Calculated properties

crystal	case	functional	remark	result
the reaction RhCl(PF3)2* → RhCl(PF3)* + PF3* on Rh(111) precovered with 10.2 Si per nm²	1.57 nm² cell	harmonic transition-state theory on RPBE//rev-vdW-DF2	the surface itself rearranges; only an estimate, as no saddle converged; may be too fast, as any rise to the separated fragments isn't counted	log10 of the fraction of gas-phase collisions with the surface that lead to reaction at 300 °C 0.0
the reaction MoO2Cl2* → MoO2Cl* + Cl* on Mo(110) precovered with 10.7 O per nm²	1.12 nm² cell	harmonic transition-state theory on rev-vdW-DF2	this method missed its lab check on clean surfaces' barriers; the layer has a lower arrangement that the search missed; the barrier may be far too high, as the path may not begin at the reactant's lowest pose; the layer rearranges into a higher form than its reference, and a lower one may exist; no saddle was found on the path; may be too fast, as any rise to the separated fragments isn't counted	log10(reaction probability per collision from the gas) at 300 °C, site blocking by the layer ignored 0.0
reaction RuCp2* → Ru(cyclo[CCHCHCHCH])(Cp)* + H* on Ru(0001) precovered with 7.5 NH per nm²	1.59 nm² cell	harmonic transition-state theory on r2SCAN+rVV10//rev-vdW-DF2	the same calculation in rev-vdW-DF2 missed its lab check on clean surfaces' barriers; any barrier to entering the layer is left out; may be too fast, as any rise to the separated fragments isn't counted	log10(reaction probability per collision from the gas) at 300 °C, site blocking by the layer ignored 0.0